DFT results

compound & space group & theory & remark & energy of formation [eV per atom] \\
\hline
TlKO2 & P63/mmc & DFT (r2SCAN) & - & -1.18 \\
Ga5As4Sb & I-4 & DFT (PBEsol) & - & -0.27 \\
B2CSe & I-42d & DFT (PBEsol) & - & 0.03 \\
BiBa2K2Sb & P-4m2 & DFT (PBEsol) & - & -0.73 \\
AlRh3 & I4/mmm & DFT (r2SCAN) & - & -0.52 \\
Ti2IrN & R-3m & DFT (LDA) & doubtful: it includes the strain energy of another functional's geometry & -1.44 \\
GaIn6P3As4 & R3m & vdW-DF-cx & doubtful: it includes the strain energy of another functional's geometry & -0.18 \\
Ga4Mg & I4/m & DFT (r2SCAN) & - & 0.01 \\
Zr2AuZn & P4mm & DFT (r2SCAN) & - & -0.39 \\
Cd3MgS4 & P-43m & DFT (r2SCAN) & - & -1.03 \\
CdGe2I6 & C2/m & DFT (LDA) & - & -0.76 \\
Cu2LaAsP & I4mm & DFT (LDA) & - & -0.75 \\
Cs2GeCl5I & I4mm & hybrid DFT (HSE06) & - & -1.41 \\
Zn2ZrHf & P4mm & PET-OMAD-S (machine-learned potential) & - & -0.18 \\
ThOHF & R-3m & DFT (LDA) & - & -3.02 \\
Fr2TlInBr6 & Fm-3m & hybrid DFT (HSE06) & - & -1.41 \\